First-principles data

## BeCaSnSiP4 (No. 82)
GLLB-SC results
hole mass (harmonic mean over directions): 0.606 m_e